Computed values

Crystal, Case, Method, Remark, Nα − Nβ at R = 0.2 Å, Nα − Nβ at R = 1.6 Å
V + V system (two neutral atoms in free space), "lowest state identified, spin-unrestricted SCF", scalar-relativistic r2SCAN, "spin-contaminated, so the true ground state's may differ", 0.00, 2